DFT results

Within r2SCAN+U, Dy-211 (BaCuDy2O5) is found to have a mean-field transition temperature T_MF without 4f moments of 27 K, a θ_CW without 4f moments of -29 K and a magnon bandwidth W of 15 meV.